Ge2SiSn (R3m, #160), neutral Ge vacancy (next to 1 Si and 3 Sn), 28 atoms/cell | PBE | density of states within about 0.4 eV of the Fermi level 0.216 states/eV per atom